{"compound": "ZrWO5", "space_group": "I4mm", "method": "r2SCAN+rVV10", "mean electron effective mass [electron masses]": 0.47}
{"compound": "NbOBrI", "system": "2D sheet, -0.75% biaxial strain in its plane", "method": "LAK", "mean electron effective mass [electron masses]": 0.58}
{"compound": "Mg4InNbO8", "space_group": "I-4", "method": "DFT-PBE", "mean electron effective mass [electron masses]": 0.42}
{"compound": "BaSrHfSnO6", "space_group": "Pmmm", "method": "DFT-PBE", "mean electron effective mass [electron masses]": 0.34}